Relaxed structures from a DFT study of the reaction CH3* + H* → CH4(g) (recombinative desorption) at two top atoms that face each other across a trough (Ga-CH3 and P-H) on otherwise clean GaP(110)

They can include metastable forms, forms that only their symmetry keeps from distorting, and reference structures, such as a clean host or a free molecule. Many lattices were held, and may come from another functional. Learned potentials proposed many of the starting structures, and made any amorphous part.

A slab (1 C, 30 Ga, 16 H and 30 P atoms), relaxed in r2SCAN+rVV10 with the first 24 atoms held:
77
Lattice="11.5332 0 0 0 10.8736 0 0 0 25" pbc="T T F"
H 1.922 3.625 6
H 5.767 3.625 6
H 9.611 3.625 6
H 1.922 9.062 6
H 5.767 9.062 6
H 9.611 9.062 6
H 0 0.534 6.114
H 3.844 0.534 6.114
H 7.689 0.534 6.114
H 0 5.97 6.114
H 3.844 5.97 6.114
H 7.689 5.97 6.114
P 0 1.359 7.282
P 3.844 1.359 7.282
P 7.689 1.359 7.282
Ga 1.922 2.718 7.282
Ga 5.767 2.718 7.282
Ga 9.611 2.718 7.282
P 0 6.796 7.282
P 3.844 6.796 7.282
P 7.689 6.796 7.282
Ga 1.922 8.155 7.282
Ga 5.767 8.155 7.282
Ga 9.611 8.155 7.282
P 1.923 4.01 9.222
P 5.768 3.997 9.232
P 9.609 4.014 9.218
Ga 3.852 5.356 9.158
Ga 7.682 5.366 9.174
Ga 11.531 5.364 9.173
P 9.609 9.446 9.217
P 1.92 9.454 9.21
P 5.769 9.455 9.211
Ga 3.846 10.815 9.181
Ga 7.693 10.817 9.181
Ga 11.526 10.812 9.177
P 3.849 1.277 11.125
P 7.694 1.288 11.117
P 11.525 1.29 11.114
Ga 1.924 2.64 11.122
Ga 9.607 2.662 11.128
P 3.844 6.717 11.091
P 7.689 6.699 11.128
P 11.525 6.697 11.125
Ga 1.906 8.065 11.085
Ga 5.779 8.073 11.092
Ga 9.606 8.072 11.11
Ga 5.771 2.651 11.163
Ga 3.883 5.279 12.967
P 1.918 9.491 12.971
P 5.777 9.501 12.984
P 9.593 9.469 13.014
Ga 7.689 0.015 13.127
P 5.773 3.935 13.124
P 1.919 3.994 13.081
P 9.6 4.013 13.083
Ga 7.647 5.345 13.101
Ga 11.532 5.358 13.103
Ga 11.511 10.833 13.086
Ga 3.851 10.87 13.139
Ga 9.618 7.748 14.544
Ga 1.736 7.831 14.521
Ga 5.968 7.839 14.534
Ga 1.942 2.196 14.592
Ga 9.569 2.227 14.597
P 3.85 6.836 14.829
P 11.518 1.105 15.147
Ga 5.742 2.55 15.107
P 3.851 1.092 15.172
P 7.655 1.124 15.168
P 7.733 6.572 15.183
P 11.508 6.565 15.188
H 3.847 5.991 15.959
C 5.655 3.674 16.733
H 6.374 4.496 16.706
H 4.648 4.084 16.856
H 5.867 3.048 17.604

A slab (1 C, 30 Ga, 16 H and 30 P atoms), relaxed in r2SCAN+rVV10 with the first 24 atoms held:
77
Lattice="11.5332 0 0 0 10.8736 0 0 0 25" pbc="T T F"
H 1.922 3.625 6
H 5.767 3.625 6
H 9.611 3.625 6
H 1.922 9.062 6
H 5.767 9.062 6
H 9.611 9.062 6
H 0 0.534 6.114
H 3.844 0.534 6.114
H 7.689 0.534 6.114
H 0 5.97 6.114
H 3.844 5.97 6.114
H 7.689 5.97 6.114
P 0 1.359 7.282
P 3.844 1.359 7.282
P 7.689 1.359 7.282
Ga 1.922 2.718 7.282
Ga 5.767 2.718 7.282
Ga 9.611 2.718 7.282
P 0 6.796 7.282
P 3.844 6.796 7.282
P 7.689 6.796 7.282
Ga 1.922 8.155 7.282
Ga 5.767 8.155 7.282
Ga 9.611 8.155 7.282
P 1.923 4.011 9.223
P 5.768 3.998 9.231
P 9.61 4.015 9.218
Ga 0 5.366 9.175
Ga 3.853 5.359 9.16
Ga 7.682 5.366 9.176
P 9.61 9.447 9.218
P 1.921 9.454 9.211
P 5.768 9.457 9.21
Ga 3.845 10.816 9.182
Ga 7.692 10.817 9.181
Ga 11.529 10.814 9.179
P 3.848 1.28 11.125
P 7.695 1.287 11.119
P 11.526 1.289 11.118
Ga 1.923 2.644 11.126
Ga 9.607 2.661 11.125
P 3.846 6.722 11.091
P 7.689 6.702 11.128
P 11.527 6.7 11.129
Ga 1.908 8.069 11.091
Ga 5.78 8.079 11.094
Ga 9.608 8.076 11.113
Ga 5.773 2.652 11.161
Ga 3.888 5.285 12.967
P 1.921 9.487 12.98
P 5.78 9.508 12.984
P 9.597 9.469 13.022
Ga 7.694 0.021 13.135
P 5.775 3.938 13.121
P 1.923 3.999 13.083
P 9.602 4.015 13.08
Ga 7.649 5.348 13.099
Ga 0 5.362 13.107
Ga 11.515 10.833 13.092
Ga 3.85 10.872 13.137
Ga 1.74 7.828 14.534
Ga 5.97 7.842 14.528
Ga 1.947 2.201 14.592
Ga 9.573 2.235 14.599
Ga 9.621 7.75 14.557
P 3.856 6.835 14.832
P 11.522 1.112 15.15
Ga 5.741 2.559 15.106
P 3.855 1.095 15.17
P 7.657 1.136 15.172
P 7.731 6.573 15.183
P 11.509 6.563 15.197
H 3.865 5.983 15.959
C 5.627 3.688 16.729
H 6.293 4.552 16.686
H 4.598 4.033 16.868
H 5.895 3.081 17.598

A slab (1 C, 30 Ga, 16 H and 30 P atoms), relaxed in r2SCAN+rVV10 with the first 24 atoms held:
77
Lattice="11.5332 0 0 0 10.8736 0 0 0 25" pbc="T T F"
H 1.922 3.625 6
H 5.767 3.625 6
H 9.611 3.625 6
H 1.922 9.062 6
H 5.767 9.062 6
H 9.611 9.062 6
H 0 0.534 6.114
H 3.844 0.534 6.114
H 7.689 0.534 6.114
H 0 5.97 6.114
H 3.844 5.97 6.114
H 7.689 5.97 6.114
P 0 1.359 7.282
P 3.844 1.359 7.282
P 7.689 1.359 7.282
Ga 1.922 2.718 7.282
Ga 5.767 2.718 7.282
Ga 9.611 2.718 7.282
P 0 6.796 7.282
P 3.844 6.796 7.282
P 7.689 6.796 7.282
Ga 1.922 8.155 7.282
Ga 5.767 8.155 7.282
Ga 9.611 8.155 7.282
P 1.923 4.013 9.217
P 5.767 4.012 9.218
P 9.611 4.013 9.217
Ga 0.001 5.372 9.179
Ga 3.846 5.373 9.179
Ga 7.689 5.372 9.179
P 1.923 9.449 9.217
P 5.767 9.449 9.217
P 9.611 9.449 9.217
Ga 0.001 10.809 9.179
Ga 3.845 10.81 9.179
Ga 7.689 10.81 9.179
P 0.001 1.279 11.123
P 3.846 1.276 11.124
P 7.69 1.276 11.124
Ga 1.924 2.645 11.113
Ga 5.768 2.646 11.117
Ga 9.611 2.645 11.114
P 0.001 6.71 11.126
P 3.845 6.711 11.126
P 7.69 6.711 11.125
Ga 1.923 8.08 11.113
Ga 5.767 8.081 11.114
Ga 9.612 8.079 11.112
P 1.925 4.019 13.044
P 5.768 4.022 13.045
P 9.611 4.02 13.044
P 1.923 9.459 13.037
P 5.768 9.464 13.037
P 9.614 9.462 13.035
Ga 0.002 5.38 13.112
Ga 3.846 5.384 13.114
Ga 7.69 5.384 13.112
Ga 0.002 10.82 13.103
Ga 3.843 10.822 13.11
Ga 7.691 10.824 13.111
Ga 1.921 2.268 14.565
Ga 5.765 2.29 14.589
Ga 9.61 2.27 14.566
Ga 1.927 7.714 14.561
Ga 5.774 7.719 14.56
Ga 9.627 7.719 14.558
P -0.001 1.13 15.161
P 3.843 1.132 15.161
P 7.688 1.134 15.163
P 0.007 6.574 15.165
P 3.85 6.585 15.163
P 7.701 6.589 15.158
H 6.318 4.156 16.463
H 4.622 3.835 16.952
C 5.654 3.903 17.296
H 5.963 2.965 17.756
H 5.729 4.717 18.018
